[r2SCAN+SOC] CsNaPbS2 in C2/m: valence-band spin-splitting energy = 0.00 meV, linear-in-k valence-band spin-splitting parameter = 0.00 eV Å, spin splitting of the conduction band = 0.00 meV, conduction-band spin-splitting coefficient α = 0.00 eV Å
[r2SCAN+SOC] PbSnBrCl3 in Cmcm: valence-band spin-splitting energy = 0.00 meV, linear-in-k valence-band spin-splitting parameter = 0.00 eV Å, spin splitting of the conduction band = 0.00 meV, conduction-band spin-splitting coefficient α = 0.00 eV Å
[r2SCAN+SOC] Ba2AuN in R-3m: valence-band spin-splitting energy = 0.00 meV, linear-in-k valence-band spin-splitting parameter = 0.00 eV Å, spin splitting of the conduction band = 0.00 meV, conduction-band spin-splitting coefficient α = 0.00 eV Å
[r2SCAN+SOC] LiCaMoO4Cl in P21/m: valence-band spin-splitting energy = 0.00 meV, linear-in-k valence-band spin-splitting parameter = 0.00 eV Å, spin splitting of the conduction band = 0.00 meV, conduction-band spin-splitting coefficient α = 0.00 eV Å
[r2SCAN+SOC] Cs3Sr2PaO6 in C2/m: valence-band spin-splitting energy = 0.00 meV, linear-in-k valence-band spin-splitting parameter = 0.00 eV Å, spin splitting of the conduction band = 0.00 meV, conduction-band spin-splitting coefficient α = 0.00 eV Å
[r2SCAN+SOC] Ba2Zr6BBr17 in I4/m: valence-band spin-splitting energy = 0.00 meV, linear-in-k valence-band spin-splitting parameter = 0.00 eV Å, spin splitting of the conduction band = 0.00 meV, conduction-band spin-splitting coefficient α = 0.00 eV Å
[r2SCAN+SOC] Rh2UO6 in P42/mnm: valence-band spin-splitting energy = 0.00 meV, linear-in-k valence-band spin-splitting parameter = 0.00 eV Å, spin splitting of the conduction band = 0.00 meV, conduction-band spin-splitting coefficient α = 0.00 eV Å
[r2SCAN+SOC] NH4K5Zn4Sn5S17 in I-4m2: valence-band spin-splitting energy = 0.00 meV, spin splitting of the conduction band = 0.00 meV
[r2SCAN+SOC] CuNBr in P21/c: valence-band spin-splitting energy = 0.00 meV, linear-in-k valence-band spin-splitting parameter = 0.00 eV Å, spin splitting of the conduction band = 0.00 meV, conduction-band spin-splitting coefficient α = 0.00 eV Å
[r2SCAN+SOC] monoclinic Cu2SiS3: valence-band spin-splitting energy = 0.00 meV, spin splitting of the conduction band = 5 meV
[r2SCAN+SOC] Cs2Li2CeO4 in C2/m: valence-band spin-splitting energy = 0.00 meV, linear-in-k valence-band spin-splitting parameter = 0.00 eV Å, spin splitting of the conduction band = 0.00 meV, conduction-band spin-splitting coefficient α = 0.00 eV Å
[r2SCAN+SOC] La5B4N9 in Pbcm: valence-band spin-splitting energy = 0.00 meV, linear-in-k valence-band spin-splitting parameter = 0.00 eV Å, spin splitting of the conduction band = 0.00 meV, conduction-band spin-splitting coefficient α = 0.00 eV Å
[r2SCAN+SOC] BiCuSnSe3 in P21/m: valence-band spin-splitting energy = 0.00 meV, linear-in-k valence-band spin-splitting parameter = 0.00 eV Å, spin splitting of the conduction band = 0.00 meV, conduction-band spin-splitting coefficient α = 0.00 eV Å
[r2SCAN+SOC] MoTeSe in P-3m1: valence-band spin-splitting energy = 0.00 meV, linear-in-k valence-band spin-splitting parameter = 0.00 eV Å, spin splitting of the conduction band = 0.00 meV, conduction-band spin-splitting coefficient α = 0.00 eV Å
[r2SCAN+SOC] Te in R-3m: valence-band spin-splitting energy = 0.00 meV, linear-in-k valence-band spin-splitting parameter = 0.00 eV Å, spin splitting of the conduction band = 0.00 meV, conduction-band spin-splitting coefficient α = 0.00 eV Å
[r2SCAN+SOC] NaNbAs2O7 in P1: valence-band spin-splitting energy = 3 meV, spin splitting of the conduction band = 7 meV